r²SCAN gives monoclinic Au2HfO5 (P21/c) a ΔEf of -1.48 eV per atom. r2SCAN+U gives TiNb2O4 (P-1) a ΔEf of -2.70 eV per atom. r²SCAN gives Fe2Se3 (C2/c) a ΔEf of -0.30 eV per atom. r²SCAN predicts that tetragonal Cu2InGaS4 (I-42m) has a ΔEf of -0.68 eV per atom. r2SCAN+rVV10 gives orthorhombic Ru3AlSb4 (Cmc21) a ΔEf of -0.23 eV per atom. r2SCAN+rVV10 gives rhombohedral La3ScAs4 (R3m) a ΔEf of -1.73 eV per atom. r2SCAN+U gives tetragonal Sr2NiO4 (I4/mmm) a ΔEf of -2.17 eV per atom. r²SCAN predicts that rhombohedral Sr13La6O19 (R-3) has a ΔEf of -2.97 eV per atom. r2SCAN+rVV10 gives trigonal Sr3As4O12Cl2 (P-3) a ΔEf of -2.10 eV per atom. r2SCAN+U predicts that monoclinic Li2MgFeO4 (P2/c) has a ΔEf of -2.14 eV per atom. r²SCAN predicts that monoclinic SrCa2In2N4 (P21/m) has a ΔEf of -0.67 eV per atom. revTPSS gives B20 CoSi (P213) a ΔEf of -0.73 eV per atom. In experiments on it, the formation enthalpy is -100 kJ/mol (298 K). r²SCAN predicts that VAsO5 (C2) has a ΔEf of -1.52 eV per atom. r²SCAN gives tetragonal Sr2Nb2O5 (I4/mmm) a ΔEf of -2.85 eV per atom. r²SCAN gives triclinic Y2ZnGeO6 (P-1) a ΔEf of -2.82 eV per atom. r²SCAN predicts that orthorhombic Au2ScRuO6 (Amm2) has a ΔEf of -1.34 eV per atom. r2SCAN+U gives CaF2 (P-31m) a ΔEf of -4.14 eV per atom. In experiments on CaF2 (Fm-3m), the formation enthalpy is -1228 kJ/mol (298 K). r2SCAN+rVV10 predicts that InAlNbTe5 (P2) has a ΔEf of -0.47 eV per atom. r2SCAN+rVV10 predicts that Zr2CO2 (P-3m1) has a ΔEf of -2.56 eV per atom. r²SCAN predicts that monoclinic Y2MoO5 (C2/m) has a ΔEf of -3.22 eV per atom. HSE06 gives monoclinic Fe2W2O9 (C2/c) a ΔEf of -1.94 eV per atom. r2SCAN+rVV10 gives tetragonal Li2Ba4ScOsO6F6 (I4/mmm) a ΔEf of -3.32 eV per atom. r²SCAN predicts that cubic Nb3Fe3B (Fd-3m) has a ΔEf of -0.16 eV per atom. r2SCAN+U predicts that CoScZrO5 (P21/c) has a ΔEf of -3.01 eV per atom.